At the GGA-PBEsol level, ZnCdP4 (space group Pc) shows an E_f of -0.17 eV/atom.
At the r2SCAN meta-GGA level, calcium magnesium tin nitride (Ca2MgSnN) (space group P4/mmm) shows an E_f of -0.82 eV/atom.